When AgAuIn₂ (P3̄m1) is calculated with HSE06, the E_form is -0.12 eV/atom.